Calculated properties

Cr₂VO₇ [P6₃] was studied in r²SCAN+U (remark: the magnetic order is undecided), where its magnetization M equals 0.0 μ_B/atom. Within r2SCAN, Y₃SbTe₂Cl₂ [Cmmm] is found to have a magnetization M of 0.0 μ_B/atom.